1. polar orthorhombic Hf₀.₅Zr₀.₅O₂ (space group Pca2_1) with 6.25% of the cations replaced by La and 3.12% by W, unstressed, a single quasi-random Zr₁₅Hf₁₄La₂WO₆₄ supercell, uniform P reversal in which polar and spacer layers trade places: r²SCAN (remark: the same calculation in r2SCAN+rVV10 missed its lab check; real films switch at far lower fields) intrinsic coercive field from the path's steepest slope (forward) 7.9 MV/cm, intrinsic coercive field from the path's steepest slope (backward) 8.2 MV/cm
2. (Li, Sc)-codoped w-ZnO with Li on 4.17% and Sc on 4.17% of cation sites, stress-free, single Zn₄₄Li₂Sc₂O₄₈ special quasirandom structure, collective polarization reversal through the hexagonal-BN-like intermediate: r²SCAN (remark: the same calculation in r2SCAN+rVV10 missed its lab check; real films switch at far lower fields) intrinsic coercive field from the path's steepest slope (forward) 14.8 MV/cm, intrinsic coercive field from the path's steepest slope (backward) 14.2 MV/cm
3. polar orthorhombic ZrO₂ (space group Pca2_1) with 6.25% of the cations replaced by Y and 6.25% by V, stress-free, single Zr₂₈Y₂V₂O₆₄ special quasirandom structure, collective polarization reversal through the nonpolar tetragonal intermediate: r²SCAN (remark: the same calculation in r2SCAN+rVV10 missed its lab check; probably an upper bound; real films switch at far lower fields) intrinsic coercive field from the path's steepest slope (forward) 9.3 MV/cm, intrinsic coercive field from the path's steepest slope (backward) 10.0 MV/cm
4. polar orthorhombic HfO₂ (space group Pca2_1) with 6.25% of the cations replaced by Sc and 3.12% by W, unstressed, a single quasi-random Hf₂₉Sc₂WO₆₄ supercell, uniform P reversal in which polar and spacer layers trade places: r2SCAN+rVV10 (remark: this method missed its lab check; another path to the same state is lower; real films switch at far lower fields) intrinsic coercive field from the path's steepest slope (forward) 14.5 MV/cm, intrinsic coercive field from the path's steepest slope (backward) 14.9 MV/cm
5. polar orthorhombic ZrO₂ (space group Pca2_1) with 3.12% of the cations replaced by Ba and 3.12% by Mo, unstressed, a single quasi-random Zr₃₀BaMoO₆₄ supercell, uniform P reversal in which polar and spacer layers trade places: r²SCAN (remark: the same calculation in r2SCAN+rVV10 missed its lab check; real films switch at far lower fields) intrinsic coercive field from the path's steepest slope (forward) 6.1 MV/cm, intrinsic coercive field from the path's steepest slope (backward) 6.1 MV/cm
6. polar o-HfO₂ with 12.5% of the cations replaced by Y and 3.12% of the O sites left vacant as compensation, biaxially strained (-2%) (001) film, single Hf₂₈Y₄O₆₂ SQS, coherent polarization reversal by exchange of the polar and nonpolar spacer layers: r²SCAN (remark: the same calculation in r2SCAN+rVV10 missed its lab check; includes an atom's hop to another site; real films switch at far lower fields) intrinsic coercive field from the path's steepest slope (forward) 10.2 MV/cm, intrinsic coercive field from the path's steepest slope (backward) 4.4 MV/cm
7. wurtzite ZnO with Na on 4.17% of the cation sites and Y on 4.17% of the cation sites, stress-free, one quasi-random Zn44Na2Y2O48 cell, uniform polarization reversal through the layered hexagonal structure: r2SCAN+rVV10 (remark: this method missed its lab check; real films switch at far lower fields) intrinsic coercive field from the path's steepest slope (forward) 14.3 MV/cm, intrinsic coercive field from the path's steepest slope (backward) 14.0 MV/cm
8. polar orthorhombic (Pca21) HfO2 with Sc on 3.12% of the cation sites and P on 3.12% of the cation sites, stress-free, one quasi-random Hf30ScPO64 cell, uniform polarization reversal with oxygen crossing the cation planes, through Pbcm: r2SCAN+rVV10 (remark: this method missed its lab check; real films switch at far lower fields) intrinsic coercive field from the path's steepest slope (forward) 33.4 MV/cm, intrinsic coercive field from the path's steepest slope (backward) 36.6 MV/cm
9. wurtzite AlN with O on 6.25% of the anion sites and compensating vacancies on 2.08% of the cation sites, (0001) film at -3% biaxial strain, Al47N45O3 cell, uniform polarization reversal through the layered hexagonal structure: DFT-LDA (remark: the same calculation in r2SCAN+rVV10 missed its lab check; real films switch at far lower fields) intrinsic coercive field from the path's steepest slope (forward) 50.4 MV/cm, intrinsic coercive field from the path's steepest slope (backward) 50.5 MV/cm
10. polar orthorhombic ZrO₂ (space group Pca2_1) with 12.5% of the cations replaced by Sc and 6.25% by W, stress-free, single Zr₂₆Sc₄W₂O₆₄ special quasirandom structure, collective polarization reversal through the nonpolar tetragonal intermediate: GGA-PBEsol (remark: the same calculation in r2SCAN+rVV10 missed its lab check; real films switch at far lower fields) intrinsic coercive field from the path's steepest slope (forward) 8.8 MV/cm, intrinsic coercive field from the path's steepest slope (backward) 7.5 MV/cm
11. polar o-HfO₂ with 6.25% of the cations replaced by Mg and 3.12% of the O sites left vacant as compensation, (001)-oriented film at -2% epitaxial strain, biaxial, one Hf₃₀Mg₂O₆₂ special quasirandom structure, uniform switching through the t-phase: DFT-LDA (remark: the same calculation in r2SCAN+rVV10 missed its lab check; the tetragonal structure is distorted; real films switch at far lower fields) intrinsic coercive field from the path's steepest slope (forward) 13.6 MV/cm, intrinsic coercive field from the path's steepest slope (backward) 11.5 MV/cm
12. polar orthorhombic (Pca21) HfO2 with Se on 1.56% of the anion sites, stress-free, Hf32O63Se cell, uniform polarization reversal with oxygen crossing the cation planes, through Pbcm: r²SCAN (remark: the same calculation in r2SCAN+rVV10 missed its lab check; real films switch at far lower fields) intrinsic coercive field from the path's steepest slope (forward) 16.3 MV/cm, intrinsic coercive field from the path's steepest slope (backward) 16.2 MV/cm
13. calcium-doped wurtzite Zn₀.₆₇Mg₀.₃₃O (4.17% of cation sites), stress-free, single Zn₃₀Mg₁₆Ca₂O₄₈ special quasirandom structure, collective polarization reversal through the hexagonal-BN-like intermediate: r2SCAN+rVV10 (remark: this method missed its lab check; real films switch at far lower fields) intrinsic coercive field from the path's steepest slope (forward) 10.5 MV/cm, intrinsic coercive field from the path's steepest slope (backward) 10.7 MV/cm
14. polar orthorhombic ZrO₂ (space group Pca2_1) with 6.25% of the cations replaced by La and 3.12% by W, stress-free, single Zr₂₉La₂WO₆₄ special quasirandom structure, collective polarization reversal through the nonpolar tetragonal intermediate: DFT-LDA (remark: the same calculation in r2SCAN+rVV10 missed its lab check; real films switch at far lower fields) intrinsic coercive field from the path's steepest slope (forward) 7.6 MV/cm, intrinsic coercive field from the path's steepest slope (backward) 8.5 MV/cm
15. polar orthorhombic (Pca21) Hf0.75Zr0.25O2 with Si on 6.25% of the cation sites, stress-free, one quasi-random Hf23Zr7Si2O64 cell, uniform polarization reversal with oxygen crossing the cation planes, through Pbcm: r²SCAN (remark: the same calculation in r2SCAN+rVV10 missed its lab check; real films switch at far lower fields) intrinsic coercive field from the path's steepest slope (forward) 20.0 MV/cm, intrinsic coercive field from the path's steepest slope (backward) 20.2 MV/cm
16. polar o-Hf₀.₅Zr₀.₅O₂ with 3.12% of the cations replaced by Zn and 1.56% of the O sites left vacant as compensation, (001) thin film, in-plane biaxial strain +2%, one Zr₁₆Hf₁₅ZnO₆₃ quasirandom supercell, homogeneous ferroelectric switching along the Pbcm path in which O²⁻ penetrates the cation planes: r²SCAN (remark: the same calculation in r2SCAN+rVV10 missed its lab check; real films switch at far lower fields) intrinsic coercive field from the path's steepest slope (forward) 15.9 MV/cm, intrinsic coercive field from the path's steepest slope (backward) 15.9 MV/cm
17. polar orthorhombic HfO₂ (space group Pca2_1) with 6.25% of the cations replaced by Si and 6.25% by Sn, stress-free, single Hf₂₈Si₂Sn₂O₆₄ special quasirandom structure, collective polarization reversal through the nonpolar tetragonal intermediate: r2SCAN+rVV10 (remark: this method missed its lab check; the polar phase is strongly distorted; the path passes a structure below both polar states; the tetragonal structure is distorted; real films switch at far lower fields) intrinsic coercive field from the path's steepest slope (forward) 14.8 MV/cm, intrinsic coercive field from the path's steepest slope (backward) 12.3 MV/cm
18. polar orthorhombic (Pca21) Hf0.5Zr0.5O2 with Sr on 3.12% of the cation sites and compensating vacancies on 1.56% of the O sites, (111) film at +2% biaxial strain, one quasi-random Zr16Hf15SrO63 cell, uniform polarization reversal through the tetragonal structure: GGA-PBEsol (remark: the same calculation in r2SCAN+rVV10 missed its lab check; the tetragonal structure is no minimum here, so the path may pass by others; real films switch at far lower fields) intrinsic coercive field from the path's steepest slope (forward) 8.8 MV/cm, intrinsic coercive field from the path's steepest slope (backward) 4.4 MV/cm
19. polar orthorhombic HfO₂ (space group Pca2_1) with 6.25% of the cations replaced by La and 6.25% by Nb, (001)-oriented film at 0% epitaxial strain, biaxial, one Hf₂₈La₂Nb₂O₆₄ special quasirandom structure, uniform switching through the t-phase: r²SCAN (remark: the same calculation in r2SCAN+rVV10 missed its lab check; real films switch at far lower fields) intrinsic coercive field from the path's steepest slope (forward) 11.8 MV/cm, intrinsic coercive field from the path's steepest slope (backward) 13.2 MV/cm
20. polar orthorhombic (Pca21) HfO2 with Ba on 6.25% of the cation sites and compensating vacancies on 3.12% of the O sites, (001) film at +2% biaxial strain, one quasi-random Hf30Ba2O62 cell, uniform polarization reversal with oxygen crossing the cation planes, through Pbcm: r2SCAN+rVV10 (remark: this method missed its lab check; real films switch at far lower fields) intrinsic coercive field from the path's steepest slope (forward) 17.2 MV/cm, intrinsic coercive field from the path's steepest slope (backward) 17.2 MV/cm
21. polar orthorhombic (Pca21) ZrO2 with Ga on 6.25% of the cation sites and compensating vacancies on 1.56% of the O sites, (001) film at -2% biaxial strain, one quasi-random Zr30Ga2O63 cell, uniform polarization reversal through the tetragonal structure: DFT-LDA (remark: the same calculation in r2SCAN+rVV10 missed its lab check; real films switch at far lower fields) intrinsic coercive field from the path's steepest slope (forward) 13.9 MV/cm, intrinsic coercive field from the path's steepest slope (backward) 10.1 MV/cm
22. wurtzite ZnS with Mg on 8.33% of the cation sites, stress-free, one quasi-random Zn44Mg4S48 cell, uniform polarization reversal through the layered hexagonal structure: r²SCAN (remark: the same calculation in r2SCAN+rVV10 missed its lab check; real films switch at far lower fields) intrinsic coercive field from the path's steepest slope (forward) 29.1 MV/cm, intrinsic coercive field from the path's steepest slope (backward) 29.2 MV/cm
23. polar o-ZrO₂ with 3.12% of the cations replaced by Zn and 1.56% of the O sites left vacant as compensation, (001)-oriented film at -2% epitaxial strain, biaxial, one Zr₃₁ZnO₆₃ special quasirandom structure, uniform switching through the t-phase: r2SCAN+rVV10 (remark: this method missed its lab check; real films switch at far lower fields) intrinsic coercive field from the path's steepest slope (forward) 9.1 MV/cm, intrinsic coercive field from the path's steepest slope (backward) 7.1 MV/cm
24. polar orthorhombic (Pca21) ZrO2, (101) film at 0% biaxial strain, uniform polarization reversal with the polar and spacer layers swapping roles: GGA-PBEsol (remark: the same calculation in r2SCAN+rVV10 missed its lab check; another path to the same state is lower; real films switch at far lower fields) intrinsic coercive field from the path's steepest slope (forward) 12.9 MV/cm, intrinsic coercive field from the path's steepest slope (backward) 12.8 MV/cm